{"compound": "ZB indium monoarsenide", "system": "copper interstitial defect (Cu_i), charge +1", "method": "DFT (PBEsol)", "shortest Cu–As distance around Cu (×3) [Å]": 2.48, "shortest Cu–In distance around Cu (×3) [Å]": 2.78}